Computed values

We ran r2SCAN on Sc2NH2 [P-3m1] and found that its electron-phonon resistivity at 300 K is 25.5 μΩ·cm.
When monoclinic ordered Cd$_{0.5}$Zn$_{0.5}$Sb$_{0.5}$As$_{0.5}$ [P2$_1$/c, monoclinic] is calculated with strained cells' levels (r²SCAN, without spin-orbit coupling), the valence-band deformation potential is 1.5 eV.
We ran DD-r²SCANH with spin-orbit coupling on tetragonal BiSrCs [P4/nmm, tetragonal] and found that its offset of the lowest direct gap above the band gap computed with DD-r²SCANH is 0.00 eV.
When Ag2TeS [Cmc21] is calculated with r²SCAN+rVV10, the E$_{form}$ is -0.01 eV atom⁻¹.
We ran r2SCAN on Li2CuVS4 [P222] and found that its κ$_{ph}$,a (300 K, r2SCAN BTE) is 2.11 W/m·K, its phonon thermal conductivity along b at 300 K from r²SCAN Boltzmann transport calculations is 1.99 W/m·K, its lattice thermal conductivity κ$_L$ in the c direction at 300 K from the phonon BTE with the r2SCAN functional is 9.48 W/m·K, its phonon mean free path at which the normalized cumulative κ$_L$ reaches 0.5 (BTE with r2SCAN, T = 300 K) is 35.5 nm, its lattice contribution to the thermal conductivity at 300 K (directional average, single isotope per element, r2SCAN + BTE) is 4.56 W/m·K and its fractional four-phonon contribution to the inverse lifetime of heat-carrying phonons at 300 K from Boltzmann transport theory at the r2SCAN level is 25.5 %.
We ran Eliashberg theory (on r²SCAN's linear response, with PBEsol's spin-orbit correction) on orthorhombic Sn$_4$Sr [Cmcm, orthorhombic] and found that its ξ$_{clean}$ (r²SCAN, incl. spin-orbit coupling correction, if any) is 68 nm, its λ⟨ω²⟩ (r2SCAN, with any SOC correction) is 84 meV² and its ω$_{log}$ is 7.2 meV.
When tetragonal CdMgGeO$_4$ [P4$_1$22, tetragonal] is calculated with HSE06, the E$_{form}$ is -1.90 eV atom⁻¹.
We ran strained cells' levels (r²SCAN, without spin-orbit coupling) on TlBiSe2 [R-3m] (temperature: 600, bands: hse06, carriers: electrons, doping: 19) and found that its deformation potential constant E$_1$ for electrons is 3.9 eV.